tetragonal Mo1 Ta2 V1 (P4/mmm) by PBEsol -> elastic Debye temperature 260.1 K
orthorhombic In3 Mo2 Sb1 (Fmm2) by HSE06 -> elastic Debye temperature 322.1 K
VW2CN2 (C2) by HSE06 -> elastic Debye temperature 727.2 K
orthorhombic ordered Mg$_{0.5}$Hg$_{0.5}$S$_{0.75}$Te$_{0.25}$ (Cmmm) by PBEsol -> elastic Debye temperature 248.5 K
orthorhombic S1 Se1 Sn1 Sr1 (Pmm2) by PBEsol -> elastic Debye temperature 235.5 K
trigonal Ca1 Cd7 O8 (P3m1) by r2SCAN -> elastic Debye temperature 207.2 K
rhombohedral B3 Ga1 N3 P1 (R3m) by GFN1-xTB (tight binding) -> elastic Debye temperature 890.8 K
monoclinic ordered Sr$_2$ZnSb$_{0.5}$As$_{0.5}$Bi (Cm) by PBEsol -> elastic Debye temperature 203.8 K
monoclinic SrSc$_2$O$_4$ (strontium scandate) (P2$_1$/m) by r2SCAN -> elastic Debye temperature 530.3 K
rhombohedral Ca1 S1 Se1 Y1 (R3m) by PBEsol -> elastic Debye temperature 378.6 K
tetragonal Al2 Mo1 Pt1 (P4/mmm) by PBEsol -> elastic Debye temperature 355.4 K
monoclinic Ac2 I1 N1 Te1 (C2/m) by PET-MAD-S 1.6 (machine-learned potential) -> elastic Debye temperature 159.4 K
tetragonal Ag1 Al2 Cu1 S4 (I$\bar{4}$) by PBEsol -> elastic Debye temperature 338.6 K
orthorhombic ordered Mg$_{0.4}$Zn$_{0.6}$Se$_{0.8}$Te$_{0.2}$ (Imm2) by PBEsol -> elastic Debye temperature 241.3 K
BaTiN2 (I-42d) by PBEsol -> elastic Debye temperature 331.6 K
tetragonal Sn1 Ti2 Zn1 (P4/mmm) by PBEsol -> elastic Debye temperature 325.5 K